Crystal & Symmetry & Case & Functional & ¹⁴N HFC principal value A$_{ii}$ (lowest in magnitude) [MHz] & ¹⁴N A-tensor eigenvalue of intermediate magnitude [MHz] & A(¹⁴N) principal value (largest in magnitude) [MHz] & Core-polarization correction to the ¹⁴N Fermi-contact hyperfine coupling [MHz] \\
\hline
wurtzite GaN & P63mc & Si on Ga's site next to interstitial N, charge +1, spin 1/2, about Cs symmetry, nucleus: N with 1 N at 1.35 Å, 1 Si at 1.69 Å and 1 Ga at 1.94 Å, part of the defect, 1.35 Å from the atom with the most spin & HSE06 & -4.15 & -4.20 & 23.6 & -8.10 \\
BN & F-43m & Si on B's site next to a vacancy of B, charge +1, spin 3/2, about Cs symmetry, nucleus: N with 2 B at 1.52 Å and 1 Si at 1.65 Å, 2.6 Å from the atom with the most spin & HSE06 & 13.6 & 13.9 & 29.7 & -5.28 \\
wurtzite aluminium nitride & - & Ca–B defect pair (Ca$_\text{Al}$–B$_\text{Al}$), charge 0, spin 1/2, about Cs symmetry, nucleus: N with 4 Al at 1.87 to 1.89 Å, 2.9 Å from the atom with the most spin, mean of 2 alike & HSE06 & 1.22 & 1.23 & 8.62 & -2.29 \\
beta-Si3N4 & P63/m & interstitial Ag, charge 0, spin 1/2, about C3h symmetry, nucleus: N with 3 Si at 1.75 to 1.77 Å and 1 Ag at 2.53 Å, 2.53 Å from the atom with the most spin, mean of 3 alike & HSE06 & 10.9 & 11.1 & 19.9 & -2.75 \\